Simulation summary

## Ge on Hf's site near the interface of monoclinic HfO2(001) on amorphous SiO2, 0.5 Å into the monoclinic HfO2 from interface 2, at a site bonded to 7 O
r²SCAN results
remark: one site in one model; the same calculation in HSE06 missed its lab check
ε(0/-2) − E<sub>VBM</sub> (monoclinic HfO<sub>2</sub>): 3.35 eV